Simulation summary

With PET-OMat-S+D3(BJ) (machine-learned potential), we obtain for Cr substituting for Al in AlN in Fm-3m (1 in 27) a substitutional energy of 1.97 eV.